DFT results

La2TaN3 (Immm) was studied in r2SCAN, where its density equals 8.49 g/cm³, its energy above competing phases equals -2 meV/atom, its cohesive energy equals 6.55 eV/atom and its states at Fermi level equals 0.08 per eV per atom. orthorhombic Ba2WO5 (Pnma) was studied in r2SCAN, where its density equals 7.28 g/cm³, its energy above competing phases equals -23 meV/atom and its cohesive energy equals 6.23 eV/atom. cubic LiMg3Rh2 (Fd-3m) was studied in r2SCAN, where its density equals 4.87 g/cm³, its energy above competing phases equals 95 meV/atom, its cohesive energy equals 3.26 eV/atom and its states at Fermi level equals 0.31 per eV per atom. monoclinic Zr6C5H (C2/m) (spin polarisation off) was studied in r2SCAN, where its density equals 6.42 g/cm³, its cohesive energy equals 7.18 eV/atom and its states at Fermi level equals 0.28 per eV per atom. rhombohedral SrAl2As2O7 (R32) was studied in r2SCAN, where its density equals 3.63 g/cm³, its energy above competing phases equals 1 meV/atom and its cohesive energy equals 5.41 eV/atom. Within r2SCAN, orthorhombic ordered Hf2.5Zr2.5Ga3 (Amm2) is found to have a density of 9.18 g/cm³, an energy above competing phases of 0 meV/atom, a cohesive energy of 5.39 eV/atom and a states at Fermi level of 0.71 per eV per atom. triclinic Ba7Sr8BiO2(O2)15 (P1) was studied in r2SCAN, where its density equals 5.24 g/cm³, its energy above competing phases equals 75 meV/atom and its cohesive energy equals 4.51 eV/atom. Within r2SCAN, monoclinic Zr6CN5 (C2/m) is found to have a density of 7.12 g/cm³, an energy above competing phases of 1 meV/atom, a cohesive energy of 7.29 eV/atom and a states at Fermi level of 0.27 per eV per atom. Within r2SCAN+U+rVV10, spinel ZnGa2O4 (Fd-3m) (no spin) is found to have a density of 6.23 g/cm³. Measurements on ZnGa2O4 (Fd-3m) find a density of 6.15 g/cm³. triclinic NiGa7Al8Sb16 (P1) was studied in PBEsol, where its density equals 4.94 g/cm³, its energy above competing phases equals 74 meV/atom and its states at Fermi level equals 0.31 per eV per atom. orthorhombic Pd3Cu3Ga2 (Pmmm) was studied in r2SCAN, where its density equals 10.06 g/cm³, its energy above competing phases equals 39 meV/atom, its cohesive energy equals 4.08 eV/atom and its states at Fermi level equals 0.24 per eV per atom. rhombohedral CoZrF6 (cobalt hexafluorozirconate) (R-3) was studied in r2SCAN+rVV10, where its density equals 4.05 g/cm³, its energy above competing phases equals 43 meV/atom and its cohesive energy equals 5.40 eV/atom. Ho2CdS4 spinel was studied in r2SCAN, where its density equals 5.40 g/cm³ and its energy above competing phases equals -8 meV/atom. In experiments on Ho2CdS4 (Fd-3m), the density is 5.28 g/cm³ (spinel, directly measured density). Within r2SCAN+D4, monoclinic HfXe15N16H16O48F32 (Cm) is found to have a density of 3.34 g/cm³ and an energy above competing phases of 154 meV/atom. Within r2SCAN+rVV10, triclinic CoCd15Sn16As24P8 (P1) is found to have a density of 5.48 g/cm³, an energy above competing phases of 31 meV/atom, a cohesive energy of 3.01 eV/atom and a states at Fermi level of 0.00 per eV per atom. Within vdW-DF3-opt2, orthorhombic InAsS (Pnma) is found to have a density of 4.99 g/cm³ and an energy above competing phases of 38 meV/atom. trigonal NaBiGeTe3 (P3m1) was studied in r2SCAN+rVV10, where its density equals 6.25 g/cm³, its energy above competing phases equals 32 meV/atom and its cohesive energy equals 2.96 eV/atom. orthorhombic Ba2CdAs2 (Cmc21) was studied in optB86b-vdW, where its density equals 5.56 g/cm³ and its energy above competing phases equals -51 meV/atom. Within r2SCAN+rVV10, tetragonal YTi2Ga4 (I4/mmm) is found to have a density of 6.28 g/cm³, an energy above competing phases of 24 meV/atom, a cohesive energy of 4.38 eV/atom and a states at Fermi level of 0.51 per eV per atom. Within r2SCAN+rVV10, tetragonal AgAlGeSe4 (I-4) is found to have a density of 5.00 g/cm³, an energy above competing phases of -8 meV/atom and a cohesive energy of 3.66 eV/atom. monoclinic W2O5 (tungsten pentoxide) (P2/m) was studied in r2SCAN+U, where its density equals 7.89 g/cm³, its energy above competing phases equals 46 meV/atom and its states at Fermi level equals 0.13 per eV per atom. Within r2SCAN, trigonal NaMg3Ga8 (P3m1) is found to have a density of 4.83 g/cm³, an energy above competing phases of 106 meV/atom, a cohesive energy of 2.48 eV/atom and a states at Fermi level of 0.37 per eV per atom. monoclinic HfSe2S (P21/m) was studied in r2SCAN+D4, where its density equals 6.78 g/cm³ and its energy above competing phases equals -3 meV/atom. Within r2SCAN, tetragonal Pd3AgBe2 (P4/mmm) is found to have a density of 9.67 g/cm³, an energy above competing phases of -5 meV/atom, a cohesive energy of 4.26 eV/atom and a states at Fermi level of 0.23 per eV per atom. monoclinic Ca2Pd2Sb (C2/c) was studied in r2SCAN, where its density equals 6.12 g/cm³, its energy above competing phases equals 34 meV/atom, its cohesive energy equals 3.89 eV/atom and its states at Fermi level equals 0.37 per eV per atom. orthorhombic YPdAg (Pmma) was studied in r2SCAN, where its density equals 7.82 g/cm³, its energy above competing phases equals 87 meV/atom, its cohesive energy equals 4.25 eV/atom and its states at Fermi level equals 0.56 per eV per atom. Within r2SCAN, tetragonal AgIn2AsSe2 (I-4m2) is found to have a density of 5.59 g/cm³, an energy above competing phases of 10 meV/atom and a cohesive energy of 3.07 eV/atom. pyrochlore bismuth stannate (Fd-3m) was studied in r2SCAN+rVV10, where its density equals 8.55 g/cm³, its energy above competing phases equals 17 meV/atom and its cohesive energy equals 4.56 eV/atom. BeGa2S4 (I-42m) was studied in r2SCAN, where its density equals 3.40 g/cm³, its energy above competing phases equals -16 meV/atom and its cohesive energy equals 3.99 eV/atom. Within r2SCAN+rVV10, rhombohedral ZnAlAsS (R3m) is found to have a density of 3.93 g/cm³, an energy above competing phases of 4 meV/atom and a cohesive energy of 3.68 eV/atom. Within r2SCAN+rVV10, monoclinic ordered AgGaSe1.5S0.5 (C2) is found to have a density of 5.55 g/cm³, an energy above competing phases of 1 meV/atom and a cohesive energy of 3.49 eV/atom. Within r2SCAN, cubic Cr3Si (trichromium silicide) (Pm-3n) is found to have a density of 6.67 g/cm³, an energy above competing phases of -17 meV/atom, a cohesive energy of 3.94 eV/atom and a states at Fermi level of 0.58 per eV per atom. As measured, it has a density of 6.4 g/cm³ (cubic, 298 K).